[r2SCAN] LiCdPSe4 (I-4), neutral V_P defect, 35-atom cell: mean outward NN displacement Δr around the defect = -0.655 Å, maximum host-atom displacement = 1.835 Å
[r2SCAN] Sc4PdGa3 (Pmm2), neutral V_Pd defect, 32-atom cell: mean outward NN displacement Δr around the defect = 0.003 Å, maximum host-atom displacement = 0.073 Å
[r2SCAN] Ir3Ni (Pmmm), neutral V_Ni defect, 32-atom cell: mean outward NN displacement Δr around the defect = -0.020 Å, maximum host-atom displacement = 0.021 Å
[r²SCAN+D3(BJ)] In5Ga3Te2Se6 (P3m1), neutral In_Se defect (site 5 of 6), 48-atom cell: mean outward NN displacement Δr around the defect = 0.091 Å, maximum host-atom displacement = 0.227 Å
[r2SCAN] Ca2Ni4InSi3 (P-4m2), neutral Si_Ni defect (site 3 of 3), 30-atom cell: mean outward NN displacement Δr around the defect = 0.087 Å, maximum host-atom displacement = 0.184 Å
[r2SCAN] HfZr2NbN4 (I-4m2), neutral Hf vacancy, 32-atom cell: mean outward NN displacement Δr around the defect = 0.061 Å, maximum host-atom displacement = 0.153 Å
[r2SCAN] Sc5PtPd2 (Fmmm), neutral V_Pd defect, 32-atom cell: mean outward NN displacement Δr around the defect = -0.150 Å, maximum host-atom displacement = 1.273 Å
[r2SCAN] TaCu3Zn2 (P4/mmm), neutral Zn_Cu defect (14-fold site), 24-atom cell: mean outward NN displacement Δr around the defect = 0.023 Å, maximum host-atom displacement = 0.040 Å
[r2SCAN] MgZrGa6 (P4/mmm), neutral Ga-on-Mg antisite, 32-atom cell: mean outward NN displacement Δr around the defect = -0.026 Å, maximum host-atom displacement = 0.027 Å
[r2SCAN] YAl (Pm-3m), neutral Al-on-Y antisite, 32-atom cell: mean outward NN displacement Δr around the defect = -0.162 Å, maximum host-atom displacement = 0.162 Å
[r2SCAN] MgY2ZrO6 (P21/c), neutral V_Mg defect, 40-atom cell: mean outward NN displacement Δr around the defect = 0.086 Å, maximum host-atom displacement = 0.173 Å
[r2SCAN] Hg3Zn5S8 (Pm), neutral V_S defect (site 2 of 8), 32-atom cell: mean outward NN displacement Δr around the defect = -0.321 Å, maximum host-atom displacement = 0.682 Å